Calculated properties

1. intermediate 2 of the aqueous SiF₃-OSi(OSiH₃)₃ + H₃PO₄ reaction (Si-O bond breaking, cluster model of SiO₂), 3 further explicit waters, etchant at 1 mol/L, associative path; at this point: adduct: B3LYP-D4/C-PCM Si–O_LG distance (LG: leaving group) 1.897 Å
2. second transition state in the aqueous cleavage of the Si-O bond of SiF3-OSiH3 (a cluster model of SiO2) by HF with HCl, 3 further explicit waters, etchant at 1 mol/L, its parts already together, associative path; at this point: H transfer: B3LYP-D4/C-PCM Si–O_LG distance (LG: leaving group) 1.711 Å, unsigned wavenumber of the imaginary mode 606 cm⁻¹
3. intermediate in the aqueous cleavage of the Si-O bond of Si(OH)3-OSi(OH)3 (a cluster model of SiO2) by water (helped by HF), 3 further explicit waters, etchant at 1 mol/L, associative path; at this point: adduct: B3LYP-D4/C-PCM Si–O_LG distance (LG: leaving group) 1.738 Å
4. first intermediate in the aqueous cleavage of the Si-O bond of SiF3-OAs(OH)2 (a cluster model of arsenic-doped oxide) by F⁻, 3 further explicit waters, etchant at 1 mol/L, associative path; at this point: adduct: B3LYP-D4/C-PCM Si–O_LG distance (LG: leaving group) 1.644 Å
5. second intermediate in the aqueous cleavage of the Si-O bond of Si(OSi(OH)3)F2-OSi(OH)3 (a cluster model of SiO2) by F⁻, 3 further explicit waters, etchant at 1 mol/L, associative path; at this point: adduct: B3LYP-D4/C-PCM Si–O_LG distance (LG: leaving group) 1.713 Å
6. second intermediate in the aqueous cleavage of the Si-O bond of Si(OH)3-OSi(OH)3 (a cluster model of SiO2) by water (helped by NH4⁺), 3 further explicit waters, etchant at 1 mol/L, associative path; at this point: adduct: B3LYP-D4/C-PCM Si–O_LG distance (LG: leaving group) 1.679 Å
7. third transition state in the aqueous cleavage of the Si-O bond of Si(OH)3-OB(OH)3⁻ (a cluster model of borosilicate glass) by water, 3 further explicit waters, in pure water, associative path; at this point: Si-O breaks: B3LYP-D4/C-PCM Si–O_LG distance (LG: leaving group) 2.198 Å, unsigned wavenumber of the imaginary mode 125 cm⁻¹
8. gaseous Si(OEt)2⁺, doublet, cation of: diethoxosilicon: ωB97X-D3(BJ) Si–O interatomic distance (central atom to ligand) 1.571 Å, ∠O–Si–O 116 deg
9. TS3 (aqueous Si–O cleavage by OH⁻, SiF₃-OSiH₃ cluster model of SiO₂), 3 further explicit waters, etchant at 1 mol/L, associative path; at this point: 2 H transfers: B3LYP-D4/C-PCM Si–O_LG distance (LG: leaving group) 1.853 Å, unsigned wavenumber of the imaginary mode 562 cm⁻¹
10. intermediate in the aqueous cleavage of the Si-O bond of Si(OSiH3)2F-OSiH3 (a cluster model of SiO2) by acid hydrolysis with H3O⁺, 3 further explicit waters, etchant at 1 mol/L, associative path; at this point: adduct: B3LYP-D4/C-PCM Si–O_LG distance (LG: leaving group) 1.635 Å
11. first intermediate in the aqueous cleavage of the Si-O bond of Si(OH)2-O in the ring Si(OH)2O(SiH2O)2 (a cluster model of strained SiO2) by water (helped by H3PO4), 3 further explicit waters, etchant at 1 mol/L, associative path; at this point: adduct: B3LYP-D4/C-PCM Si–O_LG distance (LG: leaving group) 1.660 Å
12. second transition state in the aqueous cleavage of the Si-O bond of Si(OH)3-OSiH3 (a cluster model of SiO2) by HF with acetic acid, 3 further explicit waters, etchant at 1 mol/L, its parts already together, associative path; at this point: H transfer: B3LYP-D4/C-PCM Si–O_LG distance (LG: leaving group) 1.658 Å, unsigned wavenumber of the imaginary mode 468 cm⁻¹
13. first transition state in the aqueous cleavage of the Si-O bond of Si(C2H5)(OH)2-OSiH3 (a cluster model of a low-k film or a silane's monolayer) by H3PO4, 3 further explicit waters, etchant at 1 mol/L, associative path; at this point: Si-O forms and H transfer: B3LYP-D4/C-PCM Si–O_LG distance (LG: leaving group) 1.632 Å, unsigned wavenumber of the imaginary mode 118 cm⁻¹, r(Si–O, forming) 2.352 Å, angle of the bond being formed to the leaving-group bond 82 deg
14. first transition structure for hydrolytic scission of the Si-O bond of SiF₃-OSi(OSiH₃)₃, a molecular model of SiO₂, in water, 3 further explicit waters, in pure water, associative path; at this point: Si-O forms: B3LYP-D4/C-PCM Si–O_LG distance (LG: leaving group) 1.600 Å, unsigned wavenumber of the imaginary mode 106 cm⁻¹, r(Si–O, forming) 2.303 Å, angle of the bond being formed to the leaving-group bond 83 deg
15. first intermediate in the aqueous cleavage of the Si-O bond of Si(OSiH3)3-OH (a cluster model of SiO2) by two HF, 3 further explicit waters, etchant at 1 mol/L, its parts already together, associative path; at this point: adduct: B3LYP-D4/C-PCM Si–O_LG distance (LG: leaving group) 1.682 Å, internuclear separation R(Si–F) of the new bond 1.747 Å, angle θ between the newly formed bond and the bond to the leaving group (LG) 89 deg
16. second transition state in the aqueous cleavage of the Si-O bond of Si(OH)2-O in the ring Si(OH)2O(SiH2O)3 (a cluster model of SiO2) by HF2⁻, 3 further explicit waters, etchant at 1 mol/L, associative path; at this point: Si-O breaks and H transfer: B3LYP-D4/C-PCM Si–O_LG distance (LG: leaving group) 1.935 Å, unsigned wavenumber of the imaginary mode 144 cm⁻¹
17. the first intermediate in the aqueous cleavage of the Si-O bond of Si(OH)2F-OSiH3 (a cluster model of SiO2) by water (helped by HF), 3 further explicit waters, etchant at 1 mol/L, associative path; at this point: adduct: B3LYP-D4/C-PCM Si–O_LG distance (LG: leaving group) 1.767 Å
18. the second transition state in the aqueous cleavage of the Si-O bond of SiF2-O in the ring SiF2O(SiH2O)2 (a cluster model of strained SiO2) by HF with H3O⁺, 3 further explicit waters, etchant at 1 mol/L, its parts already together, associative path; at this point: H transfer: B3LYP-D4/C-PCM Si–O_LG distance (LG: leaving group) 1.867 Å, unsigned wavenumber of the imaginary mode 374 cm⁻¹
19. TS3 (aqueous Si–O cleavage by OH⁻, SiF₃-OSi(OH)₃ cluster model of SiO₂), 3 further explicit waters, etchant at 1 mol/L, associative path; at this point: Si-O breaks and 3 H transfers: B3LYP-D4/C-PCM Si–O_LG distance (LG: leaving group) 1.823 Å, unsigned wavenumber of the imaginary mode 480 cm⁻¹
20. first intermediate in the aqueous cleavage of the Si-O bond of SiF3-OSi(OH)3 (a cluster model of SiO2) by OH⁻ with N(CH3)4⁺, 3 further explicit waters, etchant at 1 mol/L, its parts already together, associative path; at this point: adduct: B3LYP-D4/C-PCM Si–O_LG distance (LG: leaving group) 1.639 Å
21. the transition state of the gas-phase ligand exchange Si(OCH3)4 + Al(CH3)3 → Si(CH3)(OCH3)3 + Al(CH3O)(CH3)2, singlet path: ωB97X-D3(BJ) r(Si–O) for the bond being broken 1.79 Å, Mayer bond order of the breaking Si–O bond 0.72, r(Al–C) for the bond being broken 2.06 Å, Mayer bond order of the breaking Al–C bond 0.69, length of the developing silicon–carbon bond 2.31 Å, MBO of the forming Si–C bond 0.48
22. the first transition state in the aqueous cleavage of the Si-O bond of Si(OSiH3)(OH)2-OSiH3 (a cluster model of SiO2) by water (helped by H3PO4), 3 further explicit waters, etchant at 1 mol/L, associative path; at this point: Si-O forms and H transfer: B3LYP-D4/C-PCM Si–O_LG distance (LG: leaving group) 1.723 Å, unsigned wavenumber of the imaginary mode 494 cm⁻¹, r(Si–O, forming) 2.038 Å, angle of the bond being formed to the leaving-group bond 180 deg
23. intermediate in the aqueous cleavage of the Si-O bond of SiF-O at a corner of the cage Si4O6, whose other corners bear H (a cluster model of SiO2) by OH⁻, 3 further explicit waters, etchant at 1 mol/L, associative path; at this point: adduct: B3LYP-D4/C-PCM Si–O_LG distance (LG: leaving group) 1.711 Å
24. intermediate in the aqueous cleavage of the Si-O bond of Si(CH3)2(OH)-OSi(OH)3 (a cluster model of a low-k organosilicate) by OH⁻, 3 further explicit waters, etchant at 1 mol/L, associative path; at this point: adduct: B3LYP-D4/C-PCM Si–O_LG distance (LG: leaving group) 1.685 Å